Calculated properties

Within PBEsol, Al₃CuNi₂ (P4mm, #99) (+2.4% uniaxial strain along [001]) (remark: doubtful) is found to have a maximum first-shell Ni–neighbour separation r_max of 3.016 Å.

Within PBE, NiPt₃Si₄ (Pm, #6) (+1% biaxial strain in the (100) plane) is found to have a maximum first-shell Ni–neighbour separation r_max of 2.920 Å and a strain perpendicular to the (100) plane of -0.824 %.

NiPtSi₂ (Pmn2₁, #31) (+1.5% uniaxial strain along [010]) was studied in PBEsol, where its maximum first-shell Ni–neighbour separation r_max equals 2.827 Å and its ⟨ε⊥⟩ equals -0.495 %.

CoFe₄Ni₄Pt (Pm, #6) (+1.5% biaxial strain in the (001) plane) was studied in PBE, where its maximum first-shell Ni–neighbour separation r_max equals 2.636 Å and its strain perpendicular to the (001) plane equals -0.923 %.

Within PBE, Ni₃Ta (Pmmn, #59) (-3.6% uniaxial strain along [010]) is found to have a maximum first-shell Ni–neighbour separation r_max of 2.712 Å and a ⟨ε⊥⟩ of 0.993 %.

Ni₃Pd (Cmmm, #65) (at 4 GPa) was studied in PBE, where its maximum first-shell Ni–neighbour separation r_max equals 3.106 Å and its relative change in volume ΔV/V0 equals -2.134 %.

Ge₃Ni₃PtSi (Pm, #6) (+0.8% biaxial strain in the (001) plane) was studied in PBEsol, where its maximum first-shell Ni–neighbour separation r_max equals 2.871 Å and its strain perpendicular to the (001) plane equals -0.856 %.

Within PBEsol, PtNi3Si4 (Pm) (+1% biaxial strain in the (001) plane) is found to have a maximum first-shell Ni–neighbour separation r_max of 2.756 Å and a strain perpendicular to the (001) plane of -0.987 %.

Within LDA, CoGe₄NiPd₂ (Pm, #6) (+0.75% uniaxial strain along [001]) is found to have a maximum first-shell Ni–neighbour separation r_max of 2.885 Å and a ⟨ε⊥⟩ of -0.269 %.

Within PBE, Ni3Cu3Sn2 (Pmm2) (+3.6% uniaxial strain along [001]) is found to have a maximum first-shell Ni–neighbour separation r_max of 2.947 Å and a ⟨ε⊥⟩ of -1.261 %.

Within PBEsol, B₄FeNiW₄ (C2/m, #12) (+3% biaxial strain in the (100) plane) is found to have a maximum first-shell Ni–neighbour separation r_max of 2.116 Å and a strain perpendicular to the (100) plane of -1.957 %.

Within PBEsol, WNiSi (Amm2) (at 12 GPa) is found to have a maximum first-shell Ni–neighbour separation r_max of 2.724 Å and a relative change in volume ΔV/V0 of -3.963 %.

Within PBE, CoNiGe2 (Pmc21) is found to have a maximum first-shell Ni–neighbour separation r_max of 2.895 Å.

Within PBEsol, PdNiGeSi (Pmn21) is found to have a maximum first-shell Ni–neighbour separation r_max of 2.927 Å.

Within PBEsol, NiSc₃Si₃ (C2/m, #12) (-3% biaxial strain in the (001) plane) is found to have a maximum first-shell Ni–neighbour separation r_max of 2.408 Å and a strain perpendicular to the (001) plane of 2.112 %.

CoNiPt₂ (Cmmm, #65) was studied in PBEsol, where its maximum first-shell Ni–neighbour separation r_max equals 2.672 Å.

Within r2SCAN, ordered TiNiGe₀.₅Si₀.₅ (P2₁/m, #11) (+1% biaxial strain in the (010) plane) is found to have a maximum first-shell Ni–neighbour separation r_max of 3.030 Å and a strain perpendicular to the (010) plane of -0.915 %.

BCoNi (Fmmm, #69) was studied in PBEsol, where its maximum first-shell Ni–neighbour separation r_max equals 2.646 Å.

NiO₄W (P2/c, #13) (+1.2% uniaxial strain along [100]) was studied in PBE, where its maximum first-shell Ni–neighbour separation r_max equals 2.078 Å and its ⟨ε⊥⟩ equals -0.348 %.

Within r2SCAN, GeNi₃Si₂ (Pm, #6) (+1% uniaxial strain along [001]) is found to have a maximum first-shell Ni–neighbour separation r_max of 2.749 Å and a ⟨ε⊥⟩ of -0.447 %.

B33 NiZr (Cmcm, #63) (-1.6% biaxial strain in the (001) plane) was studied in r2SCAN, where its maximum first-shell Ni–neighbour separation r_max equals 2.739 Å and its strain perpendicular to the (001) plane equals 1.851 %.

Within PBE, CoHf₂Ni₂Si₄ (Imm2, #44) (at 6 GPa) is found to have a maximum first-shell Ni–neighbour separation r_max of 2.801 Å and a relative change in volume ΔV/V0 of -8.858 %.

ordered NiSi₀.₂₅Ge₀.₇₅ (Pmn2₁, #31) (+1% uniaxial strain along [001]) was studied in LDA, where its maximum first-shell Ni–neighbour separation r_max equals 2.799 Å and its ⟨ε⊥⟩ equals -0.319 %.

PdNi7Ge7Si (Pm) (+0.8% biaxial strain in the (001) plane) was studied in PBE, where its maximum first-shell Ni–neighbour separation r_max equals 2.915 Å and its strain perpendicular to the (001) plane equals -0.842 %.